Calculated properties

We ran rev-vdW-DF2 on Al(CH3)3 adsorbed on the Ru(0001) surface with 2.5 preadsorbed acetylacetonate ligands per nm² (1.59 nm² cell, acac: acetylacetonate) (remark: an adsorbed state may be short-lived) and found that its net Bader charge of the adsorbate is 0.13 e, its adsorption-induced work function change is 0.07 eV and its maximum harmonic vibrational wavenumber of the adsorbate is 3011 cm-1. When Ir(acac)(CO)2 adsorbed on B-precovered Ir(111) (23.0 B/nm²) (1.61 nm² cell, acac: acetylacetonate) is calculated with rev-vdW-DF2 (remark: the layer has a lower arrangement that the search missed; the search may have missed a lower arrangement of the layer), the net Bader charge of the adsorbate is -1.03 e, the adsorption-induced work function change is -0.86 eV and the maximum harmonic vibrational wavenumber of the adsorbate is 3066 cm-1.